Computed values

With DFT (PBEsol), we obtain for Al3Ga3In2As8 (P3m1) (remark: doubtful: the gap is so narrow that the bands may be inverted) an average electron effective mass of 0.04 mₑ.
With SOGGA, we obtain for RbAsI4O12 (C2) (remark: doubtful) an average electron effective mass of 1.20 mₑ.
Calculations on rhombohedral WS2 with TASK (remark: doubtful) yield an average electron effective mass of 0.44 mₑ.
With rev-vdW-DF2, we obtain for Hf2PtSe6 (R-3) an average electron effective mass of 0.55 mₑ.
With GLLB-SC, we obtain for SrPbH2O2ClBr (P3m1) (+1.6% uniaxial strain along [11-20], other dimensions held) an average electron effective mass of 0.62 mₑ.
Calculations on AlRbS2 (C2/c) with TASK yield an average electron effective mass of 0.76 mₑ.
Calculations on ZrO2 (Pca21) (-3% biaxial strain in the (010) plane) with DFT (PBEsol) yield an average electron effective mass of 1.53 mₑ.
With DFT (LDA), we obtain for SnIn2F4 (I4/mmm) (remark: doubtful: the gap is so narrow that the bands may be inverted) an average electron effective mass of 0.25 mₑ.
With r2SCAN+rVV10, we obtain for montroydite (HgO) (Pnma) (+1.5% uniaxial deformation along [100], cell otherwise fixed) an average electron effective mass of 1.31 mₑ.
With GAM, we obtain for C5H9Br4Hg2NO2 (P1) (in the C5H9Cl4Hg2NO2 lattice) an average electron effective mass of 0.72 mₑ.
Calculations on BiIn5S9 (Cm) with r2SCAN+D3(BJ) yield an average electron effective mass of 0.52 mₑ.
Calculations on Ge4RuP4 (P1) (ε_[100] = -2.25%, uniaxial) with MS2 yield an average electron effective mass of 0.26 mₑ.